First-principles data

With PBE+D3(BJ), we obtain for monoclinic Se$_4$SnZr (P2/m) a density of states N(E) averaged over approximately E$_F$ ± 0.2 eV of 0.236 states/eV per atom.

With DFT (LDA), we obtain for a film with its surfaces parallel to the (10$\bar{1}$0) planes of cadmium(II) oxide (approx. thickness 12 Å, Mg instead of the outermost Cd) a valence band maximum below the vacuum level of 5.47 eV.

Calculations on InGa2ScN4 (P-42m) with MACE-MPA-0 (machine-learned potential) yield an atomic volume of 13.4 Å^3/atom.

With DFT (PBEsol), we obtain for CaAu2O4 (I41/a) a ΔH$_f$ of -1.17 eV atom⁻¹.